Simulation summary

Q: What does WC give for the point defect Ni_Sn in rutile O2Sn (substituted fraction x = 1/8) (remark: doubtful: it includes the strain energy of another functional's geometry)?
A: The substitution energy is 4.42 eV.